InGa2P3 (I-4m2), +1.2% biaxial strain in the (001) plane by PET-OMat-S (machine-learned potential) → lowest q = 0 optical phonon frequency ν_opt (minus sign if imaginary) 73.84 cm^-1, directionally averaged lattice thermal conductivity κL at room temperature 42.58 W/mK, phonon thermal conductivity perpendicular to the c-axis at room temperature 48.51 W/mK, orientation-averaged phonon thermal conductivity at room temperature for isotopically pure material 44.20 W/mK
Hg4STe3 (Pmm2) by DFT-PBEsol (remark: metallic, and in good metals electrons carry most of the heat; the lattice part leaves out scattering by electrons, so may be too high) → lowest q = 0 optical phonon frequency ν_opt (minus sign if imaginary) 16.84 cm^-1, directionally averaged lattice thermal conductivity κL at room temperature 0.662 W/mK, orientation-averaged phonon thermal conductivity at room temperature for isotopically pure material 0.663 W/mK
MgZr2Ti (P4/mmm) by HISS+SOC → lowest q = 0 optical phonon frequency ν_opt (minus sign if imaginary) 118.2 cm^-1
TiZrTaSe₆ (No. 156) by r²SCAN+rVV10 → lowest q = 0 optical phonon frequency ν_opt (minus sign if imaginary) 21.52 cm^-1